1. triclinic CuWO4 (P-1): HSE06+D3 compression modulus 130 GPa; vs measured: bulk modulus = 139 GPa
2. MoAg2I4O14 (#15), at the r2SCAN geometry: DD-RSH-CAM with spin-orbit coupling computed band-gap energy 4.4 eV
3. Cu4YBa2O8 (#65): HSE06+D3 compression modulus 124 GPa; vs measured: bulk modulus = 120 GPa (adiabatic)
4. Mn15Si26 (I-42d): LDA spin moment per Mn atom 0.00 μ_B